Q: What does transition-state theory on optB88-vdW//r2SCAN+rVV10 give for HfCl4 adsorbed on OCH3-functionalized α-cristobalite SiO2(101) (4.9 groups nm⁻²) (1.63 nm² supercell) (remark: not checked against measurements)?
A: The Arrhenius activation energy of molecular desorption at 250 °C is 0.94 eV, the log10(k_des/s⁻¹) for molecular desorption at 150 °C is 5.9, the log10(k_des/s⁻¹) for molecular desorption at 250 °C is 8.1, the log10(k_des/s⁻¹) for molecular desorption at 350 °C is 9.5 and the log10(k_des/s⁻¹) for molecular desorption at 450 °C is 10.5.